{"compound": "O* on Ru_ML/Pt(111) after O₂ exposure (300 L, T = 450 K)", "method": "r²SCAN (VASP, hop ceiling: 10)", "differential O adsorption energy at the final coverage [eV]": -2.17, "adsorption energy averaged over all adsorbed O atoms [eV]": -2.76}